Computed values

We ran HSE06-D3(BJ)//r²SCAN+rVV10 on the etch step (*Si)2(*SiH)Si• + HCl(g) → (*Si)2(*SiH)SiCl + H(g) (the dangling bond taking Cl from HCl) on hydrogen-passivated Si(100)-2×1 surface with one hydrogen atom on each dimer atom (computational cell spanning 1.18 nm² in the surface plane) (remark: not checked against measurements) and found that its ΔE_ads prior to reaction (< 0 when bound) is -0.27 eV, its reaction energy from separated reactants to separated products is 0.28 eV, its adsorbed product complex energy with respect to the isolated reactants is 0.27 eV and its E_des of the gaseous product is 0.00 eV. When the reaction Ge-O-H* + Sn(NMe2)4 → Ge-O-Sn(NMe2)3* + HNMe2 (next cycle's ligand exchange; following O-H* + GeCl4 → O-GeCl3* + HCl and then O-GeCl3* + H2O → O-GeCl2(OH)* + HCl and then O-GeCl2(OH)* + H2O → O-GeCl(OH)2* + HCl and then O-GeCl(OH)2* + H2O → O-Ge(OH)3* + HCl; the grafted Ge is bonded to one O of the surface) on α-cristobalite SiO2(101) with 4.9 single silanols per nm² (1.63 nm² cell) is calculated with RPBE//r²SCAN+rVV10 (remark: not checked against measurements), the ΔE_ads of the pre-reaction complex (negative when bound) is 0.04 eV, the reaction energy from separated reactants to separated products is -0.42 eV, the E(separated products) − E(separated reactants) at the best site found is -0.62 eV, the reaction energy ΔE from non-interacting reactants to adsorbed products, desorption not included is -0.12 eV and the energy required to desorb the gaseous product is -0.30 eV. We ran HSE06-D3(BJ)//r²SCAN+rVV10 on the reaction N-SiH2(NHtBu)* + H → N-SiH2* + tBuNH2 (ligand's removal by a hydrogen atom; following N-H* + SiH2(NHtBu)2 → N-SiH2(NHtBu)* + tBuNH2; the grafted Si is bonded to one NH of the surface) on β-Si₃N₄(0001) terminated with 6.0 NH₂ and 6.0 NH groups per nm² (calculated in a cell of 1.50 square nanometers) (remark: not checked against measurements; no other adsorption site was searched) and found that its ΔE_ads of the pre-reaction complex (negative when bound) is 0.00 eV. We ran HSE06-D3(BJ)//r²SCAN+rVV10 on the reaction Ge-H* + BCl3 → Ge-Cl* + BHCl2 (ligand's swap with surface hydrogen) on H-passivated Ge(100)-(2×1), each dimer atom bonded to one H (cell cross-section 1.28 nm² parallel to the surface) (remark: not checked against measurements) and found that its adsorption energy of the reactant before it reacts (negative values mean binding) is -0.42 eV, its reaction energy from separated reactants to separated products is -0.13 eV, its product-complex energy relative to the separated reactants (products adsorbed, not yet desorbed) is -0.51 eV and its ΔE_des of the gaseous product is 0.38 eV. When the ligand transfer Cl* + Si(CH3)3(NMe2) → NMe2* + SiCl(CH3)3, which hands NMe2 to a top Hf atom (originally bonded to 4 O and 3 Cl) on chlorinated monoclinic HfO2(-111), with 9.2 Cl per nm² (1.31 nm² cell) is calculated with rev-vdW-DF2//r²SCAN+rVV10 (remark: not checked against measurements; includes the strain of a crowded layer), the ΔE_ads before reaction (negative if bound) is -0.45 eV and the energy of reaction from isolated reactants to desorbed products, with the surface in its most stable structure found is 0.69 eV.